At the PET-MAD-S 1.6 (machine-learned potential) level, 4H-SiC (space group P63mc) (started as P63mc) shows an energy relative to the R3m structure of 2.95 meV/atom.